Calculated properties

gaseous AsMe2(NHtBu)⁺, doublet, cation of: (tert-butylamino)dimethylarsine
functional: ωB97X-D3(BJ)
minimum As–C distance between central atom and ligand: 1.923 Å
longest center-to-ligand As–C distance: 1.931 Å
distance between As and N: 1.787 Å
bond angle ∠(C–As–C): 106 degrees
smallest ∠(C–As–N): 102 degrees
max. bond angle C-As-N: 110 degrees